Relaxed structures from a DFT study of a free-standing (0001) film of 4 cation layers cut from hexagonal (P-3m1) La2O3; indexed on a 3.9 × 3.9 × 6.1 Å cell, 2×2 cell, with 3 NH3 taken up on each face per 53 Å² cell

They can include metastable forms, forms that only their symmetry keeps from distorting, and reference structures, such as a clean host or a free molecule. Many lattices were held, and may come from another functional. Learned potentials proposed many of the starting structures, and made any amorphous part.

A film (18 H, 16 La, 6 N and 24 O atoms), relaxed in r2SCAN+rVV10:
64
Lattice="7.8549 0 0 3.9274 6.8025 0 0 0 30.8" pbc="T T F"
H 7.823 2.047 6.984
H 9.891 5.33 7.236
H 5.862 5.433 7.462
N 7.836 2.045 7.997
H 7.361 5.809 8.035
H 9.235 4.057 8.054
N 9.808 4.893 8.147
H 6.816 4.28 8.164
N 6.526 5.256 8.206
H 7.01 1.535 8.334
H 8.664 1.524 8.311
H 2.887 4.61 8.471
O 5.928 1.147 10.082
O 1.934 1.154 10.092
O 3.938 4.551 10.147
O 7.87 4.545 10.807
La 5.833 5.724 10.827
La 9.873 5.752 10.85
La 7.865 2.219 10.937
La 3.935 2.266 10.857
O 7.846 0.035 12.215
O 3.952 0.256 12.382
O 2.163 3.256 12.416
O 5.71 3.259 12.41
La 7.864 4.538 13.716
La 2.029 1.171 13.892
La 5.847 1.171 13.896
La 3.936 4.467 13.871
O 7.867 2.281 14.432
O 5.906 5.665 14.411
O 9.823 5.663 14.414
O 3.935 2.27 14.686
O 7.863 4.538 16.109
O 1.978 1.143 16.383
O 5.895 1.146 16.383
O 3.939 4.527 16.363
La 7.864 2.341 16.924
La 5.957 5.637 16.903
La 9.775 5.637 16.9
La 3.936 2.27 17.079
O 9.636 3.547 18.385
O 6.092 3.554 18.38
O 7.88 6.552 18.413
O 3.921 6.772 18.582
La 5.947 1.055 19.945
La 7.864 4.541 19.939
La 3.94 4.589 19.86
La 1.907 1.083 19.969
O 3.945 2.263 19.986
O 7.868 2.256 20.649
O 5.863 5.654 20.706
O 9.858 5.66 20.713
H 6.816 2.196 22.324
H 3.084 5.272 22.466
H 4.737 5.283 22.488
N 2.602 1.551 22.59
N 5.883 1.912 22.649
H 2.892 2.527 22.634
H 5.31 2.748 22.746
H 3.435 0.997 22.762
N 3.911 4.762 22.803
H 1.936 1.375 23.333
H 5.966 1.472 23.558
H 3.898 4.762 23.816

A film (18 H, 16 La, 6 N and 24 O atoms), relaxed in r2SCAN+rVV10:
64
Lattice="7.8549 0 0 3.9274 6.8025 0 0 0 30.6" pbc="T T F"
H 9.997 5.807 6.997
H 8.183 2.379 7.237
H 6.069 5.792 7.468
N 10.003 5.796 8.01
N 8.519 2.667 8.148
H 8.956 3.582 8.057
H 6.508 4.316 8.054
N 6.56 5.317 8.216
H 7.548 5.563 8.17
H 10.867 5.341 8.326
H 10.03 6.766 8.348
H 1.376 2 8.472
O 1.958 1.121 10.146
O 5.898 1.097 10.094
O 3.894 4.556 10.113
O 7.855 4.521 10.813
La 5.817 5.699 10.836
La 7.814 2.183 10.855
La 3.931 2.263 10.866
La 9.864 5.69 10.953
O 7.828 0.003 12.225
O 3.953 0.232 12.414
O 2.182 3.295 12.425
O 5.687 3.254 12.398
La 7.851 4.524 13.727
La 2.02 1.163 13.88
La 5.836 1.159 13.904
La 3.93 4.459 13.898
O 7.858 2.27 14.434
O 5.901 5.659 14.422
O 9.812 5.653 14.429
O 3.927 2.26 14.694
O 7.854 4.528 16.124
O 1.968 1.131 16.369
O 5.885 1.128 16.39
O 3.929 4.521 16.38
La 7.857 2.322 16.916
La 5.947 5.636 16.913
La 9.765 5.625 16.915
La 3.923 2.259 17.09
O 6.088 3.523 18.4
O 9.616 3.497 18.39
O 7.859 6.565 18.394
O 3.94 6.796 18.602
La 5.945 1.072 19.941
La 7.856 4.528 19.915
La 3.959 4.598 19.945
La 1.895 1.11 19.951
O 3.931 2.26 20.005
O 7.879 2.259 20.688
O 5.884 5.642 20.696
O 9.814 5.682 20.679
H 6.791 2.215 22.319
H 10.392 4.764 22.317
H 6.396 6.609 22.328
N 2.706 0.753 22.658
H 3.72 0.836 22.674
N 5.854 1.947 22.651
H 5.277 2.786 22.675
H 2.798 3.168 22.678
N 3.237 4.086 22.651
H 2.359 0.864 23.603
H 5.935 1.587 23.595
H 3.511 4.339 23.593

A film (18 H, 16 La, 6 N and 24 O atoms), relaxed in r2SCAN+rVV10:
64
Lattice="7.8549 0 0 3.9274 6.8025 0 0 0 30.4" pbc="T T F"
H 7.441 2.461 7.009
H 9.856 5.218 7.009
H 6.263 5.927 7.009
H 6.729 3.629 7.929
H 9.201 4.014 7.926
H 7.632 5.961 7.927
N 7.167 2.71 7.952
N 9.778 4.853 7.951
N 6.617 6.04 7.952
H 2.452 0.183 8.282
H 6.467 2.032 8.282
H 2.86 4.585 8.28
O 1.951 1.149 9.918
O 5.882 1.113 9.917
O 3.948 4.535 9.917
O 7.854 4.533 10.601
La 7.88 2.194 10.66
La 3.927 2.265 10.688
La 5.817 5.68 10.661
La 9.867 5.724 10.661
O 3.927 6.8 12.003
O 3.938 0.229 12.21
O 2.159 3.275 12.21
O 5.685 3.293 12.21
La 7.854 4.533 13.515
La 2.019 1.163 13.69
La 5.836 1.165 13.691
La 3.926 4.469 13.691
O 7.855 2.272 14.224
O 5.897 5.663 14.225
O 9.812 5.663 14.225
O 3.927 2.265 14.484
O 7.855 4.532 15.915
O 1.969 1.135 16.173
O 5.885 1.134 16.174
O 3.928 4.526 16.174
La 7.853 2.329 16.708
La 5.948 5.636 16.709
La 9.764 5.633 16.709
La 3.928 2.265 16.884
O 6.086 3.523 18.188
O 9.614 3.505 18.188
O 7.866 6.569 18.188
O 3.928 6.8 18.397
La 1.891 1.117 19.74
La 5.941 1.074 19.74
La 7.855 4.533 19.711
La 3.953 4.603 19.739
O 3.928 2.265 19.799
O 7.877 2.263 20.483
O 5.88 5.648 20.482
O 9.81 5.685 20.482
H 6.79 2.216 22.116
H 10.395 4.767 22.117
H 6.387 6.613 22.117
N 2.696 0.757 22.448
N 5.853 1.949 22.449
N 3.241 4.089 22.447
H 3.711 0.838 22.47
H 5.276 2.787 22.472
H 2.803 3.171 22.472
H 2.344 0.868 23.391
H 5.934 1.587 23.391
H 3.516 4.34 23.39
